Computed values

Cd$_{3}$Se$_{2}$S [Cc] by r²SCANh => formation energy from the elements -0.81 eV/atom
FeCu$_{5}$O$_{8}$ [F-43m] by r²SCAN+U+rVV10 => shear modulus of elasticity 61 GPa, E 165 GPa
Ru$_{5}$TaHf$_{4}$(215) surface [P4/mmm] by r2SCAN => vacuum work function 3.60 eV
BaNaBO$_{3}$ [C2/m] by HSE06 => calculated E$_{g}$ (direct) 5.53 eV
HgCu$_{2}$GeTe$_{2}$S$_{2}$ [Fmm2] by HSE06 => calculated band gap 0.44 eV
Gd3Pt [Pnma], (021) surface by r2SCAN => surface energy γ 1.01 J/m2
Cu$_{3}$Ni [Pm-3m] by r2SCAN => shear modulus of elasticity 58 GPa, E 158 GPa
kesterite-type CZTSe by r2SCAN => ρ 5.64 g/cc, energy above the convex hull of competing phases 6 meV per atom, cohesive energy per atom 3.30 eV/atom [measured: density 5.68 g/cm³ (tetragonal, experimental)]
NaRbO [P4/nmm] by r2SCAN => calculated band gap 2.92 eV
Pd$_{13}$B$_{2}$(01-1) surface [P-1] by RPBE => surface energy γ 1.21 J/m2
In5P3S3 [Pmm2] by HSE06 => calculated E$_{g}$ (direct) 1.73 eV
Mg2HgTe3 [Cmc21] by r²SCAN+rVV10 => net magnetic moment μ 0.00 μ_B/atom